Computed values

Task: estimate the DFT-PBE result for Mg2SnSiN4 [I-4].
Answer: θ_D^el 615.3 K

Task: estimate the PET-MAD-S 1.6+D3(BJ) (machine-learned potential) result for Cd2PCl [P3m1].
Answer: volume 27.1 Å^3/atom

Q: What does DFT-PBE give for a neutral vacancy on the fluorine sublattice (3-fold site) in LiCoF₄ [P2₁/c] (36-site supercell) (remark: not the ground state)?
A: The average outward displacement of the defect's nearest neighbors is 0.173 angstrom and the maximum host-atom displacement is 0.514 angstrom.

Task: estimate the GFN1-xTB (tight binding) result for In₂PAs [Cm].
Answer: volume 27.3 Å^3/atom

Q: What does LAK give for the (100) surface of β-GaAlO3 [C2/m] (5.9 Å film)?
A: The ionization potential (IP) is 7.25 eV.

Task: estimate the rev-vdW-DF2 result for a free-standing 2D crystal of Bi₅SbSeTe₈ [Cm] (number of layers: 1) (remark: doubtful: it includes the strain energy of another functional's geometry).
Answer: formation energy per atom -0.17 eV per atom

Task: estimate the DFT-PBE result for fluorine on the oxygen site (site 1 of 3) in a sheet of PAsO₄ (on 1 of 16 sublattice sites).
Answer: cell spin magnetic moment 1 μB and maximum local spin moment 0.426 μB

Q: What does PBE+D3(BJ) give for tin on the platinum site in HfPtSe₄ [P-3m1] (on 1 of 4 sublattice sites) (remark: doubtful: the average over energy may be far from the value at the Fermi level itself, and can even change the other way)?
A: The DOS within ~0.4 eV of E_F is 0.123 states/eV per atom.